Simulation summary

r²SCAN gives monoclinic LiP4 (C2/m) a density ρ of 2.26 g/cm³, an energy relative to the most stable decomposition products of 81 meV per atom and an atomization energy per atom of 3.26 eV per atom.

r²SCAN+rVV10 gives tetragonal TlKCl2 (I4/mmm) a density ρ of 4.88 g/cm³, an energy relative to the most stable decomposition products of 19 meV per atom and an atomization energy per atom of 3.21 eV per atom.

r²SCAN gives Sc4N3S (R-3m) a density ρ of 4.11 g/cm³, an energy relative to the most stable decomposition products of 23 meV per atom, an atomization energy per atom of 6.32 eV per atom and a Fermi-level density of states of 0.21 per eV per atom.

r²SCAN predicts that WOBr3 (C2/m) has a density ρ of 5.41 g/cm³, an energy relative to the most stable decomposition products of -9 meV per atom and an atomization energy per atom of 4.05 eV per atom. In experiments on WOBr3 (phase not stated), the density is 5.87 g/cm³.

r²SCAN gives Y2BiTh2O6 (I4/mmm) a density ρ of 8.27 g/cm³, an atomization energy per atom of 7.20 eV per atom and a Fermi-level density of states of 0.056 per eV per atom.

r²SCAN+rVV10 predicts that K2BeF4 (Pnma) has a density ρ of 2.78 g/cm³, an energy relative to the most stable decomposition products of -35 meV per atom and an atomization energy per atom of 4.69 eV per atom.

r²SCAN+rVV10 predicts that monoclinic ordered CsBr0.75Cl2.25 (Pm) has a density ρ of 3.37 g/cm³, an energy relative to the most stable decomposition products of 8 meV per atom and an atomization energy per atom of 2.54 eV per atom.

r²SCAN+rVV10 predicts that triclinic Tl2I2O3 (P-1) (spin-restricted) has a density ρ of 7.18 g/cm³ and an atomization energy per atom of 2.92 eV per atom.

r²SCAN predicts that Ge3TeI2Br2 (C2) has a density ρ of 4.71 g/cm³, an energy relative to the most stable decomposition products of 40 meV per atom and an atomization energy per atom of 2.70 eV per atom.

r²SCAN gives monoclinic monocalcium aluminate (CaAl2O4) (P21) a density ρ of 2.94 g/cm³, an energy relative to the most stable decomposition products of 14 meV per atom and an atomization energy per atom of 6.26 eV per atom. In experiments on CaAl2O4 (P21/c), the density is 2.98 g/cm³.

r²SCAN gives cubic IrMg2H7 (Fm-3m) a density ρ of 5.60 g/cm³ and an atomization energy per atom of 2.91 eV per atom.

r²SCAN+rVV10 predicts that hexagonal TaIn2HgSe2 (P-6m2) has a density ρ of 8.80 g/cm³, an energy relative to the most stable decomposition products of 21 meV per atom, an atomization energy per atom of 3.78 eV per atom and a Fermi-level density of states of 0.32 per eV per atom.

r²SCAN gives La2ThO4Te (P4/nmm) a density ρ of 7.53 g/cm³, an energy relative to the most stable decomposition products of 13 meV per atom and an atomization energy per atom of 7.05 eV per atom.

r²SCAN+rVV10 predicts that triclinic Al2BaSeI6 (P1) has a density ρ of 4.12 g/cm³ and an atomization energy per atom of 3.29 eV per atom.

r²SCAN gives hexagonal BiNa4H (P-6) a density ρ of 2.85 g/cm³ and an energy relative to the most stable decomposition products of 157 meV per atom.

r²SCAN+rVV10 gives rhombohedral BeLiKF4 (R3) a density ρ of 2.28 g/cm³ and an atomization energy per atom of 4.75 eV per atom.

r²SCAN gives BN (P63/mmc) a density ρ of 2.21 g/cm³, an energy relative to the most stable decomposition products of -1242 meV per atom and an atomization energy per atom of 6.87 eV per atom. In the lab, BN (P63/mmc) shows a density of 2.25 g/cm³ (layered, graphite-like) and a cohesive energy of 6.6 eV per atom (hexagonal).

r²SCAN predicts that orthorhombic cesium peroxide (Cs2O2) (Immm) has a density ρ of 4.70 g/cm³, an energy relative to the most stable decomposition products of -84 meV per atom and an atomization energy per atom of 2.91 eV per atom. As measured, it has a density of 4.7 g/cm³ (orthorhombic).

r²SCAN+U gives double perovskite In2MnNiO6 a density ρ of 7.00 g/cm³ and an energy relative to the most stable decomposition products of 43 meV per atom.

r²SCAN+rVV10 gives La2H5 (R-3m) a density ρ of 5.34 g/cm³, an energy relative to the most stable decomposition products of 6 meV per atom, an atomization energy per atom of 3.61 eV per atom and a Fermi-level density of states of 0.17 per eV per atom.

r²SCAN+rVV10 predicts that cubic cadmium selenide (CdSe) (Fm-3m) has a density ρ of 7.03 g/cm³, an energy relative to the most stable decomposition products of 59 meV per atom and an atomization energy per atom of 2.68 eV per atom. When CdSe (P63mc) is measured, the cohesive energy is 2.46 eV per atom (Born-Haber cycle). When CdSe (hexagonal, P63mc) is measured, the density is 5.655 g/cm³ (single crystal, 298 K).

r²SCAN gives gamma-tungsten trioxide a density ρ of 7.18 g/cm³, an energy relative to the most stable decomposition products of -48 meV per atom and an atomization energy per atom of 6.44 eV per atom. As measured, it has a density of 7.16 g/cm³ (specific gravity) and a cohesive energy of 2439.8 kJ/mol (standard enthalpy of atomisation at 298 K).

r²SCAN gives cubic TlPd2Ho (Fm-3m) a density ρ of 12.46 g/cm³, an energy relative to the most stable decomposition products of 32 meV per atom and a Fermi-level density of states of 0.47 per eV per atom.

r²SCAN+rVV10 gives LiAgRa2F6 (Fm-3m) a density ρ of 7.48 g/cm³, an energy relative to the most stable decomposition products of 82 meV per atom and an atomization energy per atom of 4.62 eV per atom.